With LDA, we obtain for TlIn2H3F6 (space group C2/m) a conduction-band effective mass of 0.54 mₑ.

Calculations on CaAl<sub>2</sub>Se<sub>4</sub> (space group I422) with LDA yield a conduction-band effective mass of 0.36 mₑ.